Simulation summary

When Hf on Ga's site next to a vacancy of Ga in β-Ga2O3 (C2/m) (charge 0, spin 1, on the Ga site with 4 O at a mean 1.84 Å and the Ga site with 4 O at a mean 1.84 Å, about C2h symmetry, nucleus: O with 4 Ga at 1.88 to 2.10 Å, 2.77 Å from the atom with the most spin, mean of 4 alike) is calculated with HSE06, the p-orbital spin population in the atom's PAW sphere is 0.020 electrons.